Computed values

Crystal  Functional  Remark  Static dielectric constant
amorphous As–Sb–Te (50 at.% As, 16 at.% Sb and 34 at.% Te)  r2SCAN  a learned potential made the glass  29.0